[revTPSS] tetragonal barium hafnium oxide Ba2HfO4 (space group I4/mmm), (001) face, 6.7-Å-thick slab (remark: doubtful: it includes the strain energy of another functional's geometry): surface energy γ = 0.5 J/m²
[SevenNet-l3i5 (machine-learned potential)] InBiO2 (space group R-3m), (11-20) surface, 8.4 Å film: surface energy γ = 0.6 J/m²
[DFT (PBEsol)] cubic CaF6Zr (space group Fm-3m), (001) face, 4.3-Å-thick slab: surface energy γ = 0.4 J/m²
[PET-OMat-S (machine-learned potential)] tetragonal YV2Al4 intermetallic (space group I4/mmm), (101) face, 8.2-Å-thick slab: surface energy γ = 1.6 J/m²
[r²SCAN+D3(BJ)-ATM] rhombohedral indium aluminum oxide InAlO3 (space group R3c), (11-20) face, 7.7-Å-thick slab (remark: doubtful: it includes the strain energy of another functional's geometry): surface energy γ = 1.7 J/m²
[PET-MAD-S 1.6 (machine-learned potential)] monoclinic At5Cs2Li3 (space group C2/m), (010) face, 7.2-Å-thick slab: surface energy γ = 0.1 J/m²
[DFT (PBEsol)] monoclinic ClF2GeK (space group P21/m), (010) face, 5.9-Å-thick slab: surface energy γ = 0.1 J/m²
[mBEEF] trigonal sodium lithium tantalum sulfide NaLiTa2S4 (space group P-3m1), (10-10) face, 11.6-Å-thick slab (remark: doubtful: it includes the strain energy of another functional's geometry): surface energy γ = 1.3 J/m²
[PET-OMat-S (machine-learned potential)] tetragonal MnCoGa intermetallic (space group I4mm), (110) face, 4.2-Å-thick slab: surface energy γ = 1.4 J/m²
[DFT-LDA] cubic scandium indium oxide Sc6In2O (space group Fm-3m), (111) face, 10.3-Å-thick slab (remark: doubtful: it includes the strain energy of another functional's geometry): surface energy γ = 1.5 J/m²
[r²SCAN+rVV10] monoclinic CoNi2 intermetallic (space group C2/c), (110) face, 10.6-Å-thick slab (remark: doubtful: it includes the strain energy of another functional's geometry): surface energy γ = 3.1 J/m²
[MACE-MPA-0 (machine-learned potential)] trigonal CoO6SeSr (space group P312), (11-20) face, 9.7-Å-thick slab: surface energy γ = 0.7 J/m²
[DFT-LDA] MoCr4 (space group I4/m), (100) surface, 6.5 Å film (remark: doubtful: it includes the strain energy of another functional's geometry): surface energy γ = 3.6 J/m²
[PET-OMat-S (machine-learned potential)] Sc3Ir2Ni (space group P4/mmm), (101) surface, 9.0 Å film: surface energy γ = 1.8 J/m²
[r²SCAN+SOC] hexagonal zirconium palladium silicide ZrPdSi (space group P-62m), (10-10) face, 17.1-Å-thick slab (remark: doubtful: it includes the strain energy of another functional's geometry): surface energy γ = 2.3 J/m²
[r²SCAN+rVV10] KNaTeBr6 (space group P312), (11-20) surface, 7.3 Å film: surface energy γ = 0.2 J/m²